Calculations on ReSnSe$_4$ [P2/m] with LDA yield a near-Fermi-level density of states (DOS, window half-width ≈ 0.2 eV) of 0.828 states/eV per atom and a max. atomic spin moment m$_s$ of 0.000 Bohr magnetons. With LDA, we obtain for ordered NiPdGe$_{0.5}$Si$_{1.5}$ [Pm] a near-Fermi-level density of states (DOS, window half-width ≈ 0.2 eV) of 0.298 states/eV per atom. Calculations on Hg$_3$PtSe$_3$Te [P4/mmm] (on the lattice of PtPb3Se3Te) with PBEsol (remark: doubtful) yield a near-Fermi-level density of states (DOS, window half-width ≈ 0.2 eV) of 0.607 states/eV per atom. With PBEsol, we obtain for VHf$_2$CN$_2$ [P3m1] (on the lattice of Hf2ZrCN2) a near-Fermi-level density of states (DOS, window half-width ≈ 0.2 eV) of 0.452 states/eV per atom. Calculations on CoSnH$_3$ [Cmcm] with optB86b-vdW yield a near-Fermi-level density of states (DOS, window half-width ≈ 0.2 eV) of 0.479 states/eV per atom. Calculations on Ti2NbTa2C5 [R3m] (-0.5% biaxial strain in the (0001) plane) with PBE yield a near-Fermi-level density of states (DOS, window half-width ≈ 0.2 eV) of 0.306 states/eV per atom, a strain energy of 1.036 meV atom⁻¹ and a mean in-plane stress (negative in compression) of -3.023 GPa. Calculations on δ-WN [P-6m2] with PBE yield a near-Fermi-level density of states (DOS, window half-width ≈ 0.2 eV) of 0.530 states/eV per atom, a mean Fermi velocity ⟨v$_F$⟩ of 6.909 10⁵ m/s, a Voigt–Reuss–Hill shear modulus of 165.3 GPa, a VRH-averaged elastic modulus E of 432.6 GPa, an energy difference ΔE with respect to the wurtzite phase of -3.68 meV atom⁻¹ and a ν$_{VRH}$ of 0.308. In the lab, WN (phase not stated) shows a Young's modulus of 390 GPa (single crystal). With WC, we obtain for PbTiN2 [R-3m] (at 8 GPa) a near-Fermi-level density of states (DOS, window half-width ≈ 0.2 eV) of 0.146 states/eV per atom. With PBE, we obtain for Mo$_2$Ti$_2$CN [I$\bar{4}$m2] (-1.2% biaxial strain in the (100) plane) a near-Fermi-level density of states (DOS, window half-width ≈ 0.2 eV) of 0.813 states/eV per atom, a strain energy of 4.165 meV atom⁻¹ and a mean in-plane stress (negative in compression) of -4.400 GPa. Calculations on FeCoNi2B2 [Fmm2] with MS2 yield a near-Fermi-level density of states (DOS, window half-width ≈ 0.2 eV) of 0.534 states/eV per atom, a spin polarisation in the vicinity of the Fermi level of -40.00 % and a max. atomic spin moment m$_s$ of 2.367 Bohr magnetons. Calculations on a nanosheet of VZr$_2$Se$_6$ with BLYP (remark: doubtful) yield a near-Fermi-level density of states (DOS, window half-width ≈ 0.2 eV) of 0.480 states/eV per atom. With rev-vdW-DF2, we obtain for AlCuTi$_2$ [Cmmm] (+3.6% uniaxial strain along [100]) a near-Fermi-level density of states (DOS, window half-width ≈ 0.2 eV) of 1.132 states/eV per atom and a mean Fermi velocity ⟨v$_F$⟩ of 2.734 10⁵ m/s. Calculations on dyscrasite (Ag$_3$Sb) [Pmm2] with r²SCAN yield a near-Fermi-level density of states (DOS, window half-width ≈ 0.2 eV) of 0.283 states/eV per atom and a mean Fermi velocity ⟨v$_F$⟩ of 9.389 10⁵ m/s. Calculations on ZrFe$_2$Si$_2$ [I4/mmm] (-2.4% biaxial strain in the (001) plane) with rev-vdW-DF2 yield a near-Fermi-level density of states (DOS, window half-width ≈ 0.2 eV) of 0.932 states/eV per atom and a mean in-plane stress (negative in compression) of -6.517 GPa. With r²SCAN, we obtain for Nb$_2$HfO$_6$ [C222] a near-Fermi-level density of states (DOS, window half-width ≈ 0.2 eV) of 0.590 states/eV per atom. Calculations on Ni2In-type InCu$_2$ with PBE yield a near-Fermi-level density of states (DOS, window half-width ≈ 0.2 eV) of 0.187 states/eV per atom. Calculations on yttrium monochloride [R$\bar{3}$m] with r2SCAN+D3(BJ) yield a near-Fermi-level density of states (DOS, window half-width ≈ 0.2 eV) of 1.810 states/eV per atom and a mean Fermi velocity ⟨v$_F$⟩ of 0.958 10⁵ m/s. With PBEsol, we obtain for TaHf2NbGe4 [Pmmm] (-1.2% biaxial strain in the (001) plane) a near-Fermi-level density of states (DOS, window half-width ≈ 0.2 eV) of 0.458 states/eV per atom, a strain energy of 2.705 meV atom⁻¹ and a mean in-plane stress (negative in compression) of -2.094 GPa. With rSCAN, we obtain for Co2PdNiGe4 [Pm] a near-Fermi-level density of states (DOS, window half-width ≈ 0.2 eV) of 0.283 states/eV per atom. Calculations on TaSnS4 [P-6m2] with rVV10 yield a near-Fermi-level density of states (DOS, window half-width ≈ 0.2 eV) of 0.566 states/eV per atom. With MS2, we obtain for HfNbCr2Mo4 [P4/mmm] (remark: doubtful: the average over energy may be far from the value at the Fermi level itself, and can even change the other way) a near-Fermi-level density of states (DOS, window half-width ≈ 0.2 eV) of 0.704 states/eV per atom. Calculations on WNbSe2Te2 [P3m1] with rev-vdW-DF2 (remark: doubtful: the average over energy may be far from the value at the Fermi level itself, and can even change the other way) yield a near-Fermi-level density of states (DOS, window half-width ≈ 0.2 eV) of 0.561 states/eV per atom. Calculations on MnFe2Pt [Pmm2] (+3% uniaxial strain along [010]) with LDA yield a near-Fermi-level density of states (DOS, window half-width ≈ 0.2 eV) of 0.883 states/eV per atom, a spin polarisation in the vicinity of the Fermi level of -14.48 % and a max. atomic spin moment m$_s$ of 3.269 Bohr magnetons. Calculations on Sn$_2$Ag$_3$Au$_3$ [Pm] (+1.5% shear strain between [001] and [010]) with vdW-DF-C09 (remark: doubtful) yield a near-Fermi-level density of states (DOS, window half-width ≈ 0.2 eV) of 0.301 states/eV per atom.